{"compound": "AuInSb", "space_group": "P3m1", "system": "(11-20) surface, 12.2 Å film", "method": "LDA", "remark": "doubtful: it includes the strain energy of another functional's geometry", "γ_surf [J m-2]": 0.85}
{"compound": "cubic spinel CuO4Rh2", "system": "neutral copper vacancy, 28-atom cell, from the pure elements", "method": "r2SCAN", "defect formation energy [eV]": 1.43}
{"compound": "Au3CuTi2", "space_group": "P4mm", "method": "PBEsol", "net magnetization [μB per atom]": 0.09}
{"compound": "ordered LiIn2BiSe0.5S1.5", "space_group": "C2", "method": "HSE06", "calculated bandgap [eV]": 0.00}